Simulation summary

Crystal, System, Theory, Remark, "σ over samples of min E_f + E_m (long-range), charge +1 [eV]"
H interstitial in amorphous In-Ga-Sn-O (In:Ga:Sn = 4:1:1), "Fermi energy at E_C, chemical potential set by ½H2", HISS, "a learned potential made the glass; the activation energy is too high, to judge by measurements on In-Ga-Zn oxides", 0.13
interstitial H in amorphous In-Zn-O with an In/Zn atomic ratio of 2/1, "Fermi energy at E_C, chemical potential set by ½H2", HSE06, "a learned potential made the glass; the activation energy is too high, to judge by measurements", 0.10